Computed values

GaRhV2 (I4/mmm) by DFT (r2SCAN) → ΔH_f -0.46 eV per atom
braggite (Pt3PdS4), neutral palladium-on-sulfur antisite defect, 32-atom cell, from the pure elements by hybrid DFT (HSE06) (remark: doubtful: it includes the strain energy of another functional's geometry) → ΔE_f 2.89 eV
Y4HfRh5 (P4/mmm) by DFT-PBEsol → D(E) averaged from about 0.2 eV below to about 0.2 eV above E_F 0.493 states/eV per atom, Voigt–Reuss–Hill shear modulus 37.46 GPa, E_Hill 102.6 GPa, C11 176.4 GPa, C12 105.0 GPa, C13 113.2 GPa
Sn6AuNi (10-10) (R-3), 3.7 Å film by DFT (r2SCAN) (remark: doubtful) → D(E) averaged from about 0.2 eV below to about 0.2 eV above E_F 0.364 states/eV per atom
Zn3RhLa2 (Pmm2), copper substituting for rhodium, 1 in 4 by DFT (r2SCAN) → D(E) averaged from about 0.4 eV below to about 0.4 eV above E_F 0.726 states/eV per atom
AgAuCa4N2 (010) (Amm2), 5.3 Å film by DFT-PBEsol → workfunction 3.09 eV
Nb2YO6 (010) (C2/m), 7.6 Å film by r2SCAN+D3(BJ) → workfunction 3.27 eV
YLaCa2 (110) (P4mm), 7.9 Å film by HSE12s+SOC → workfunction 2.81 eV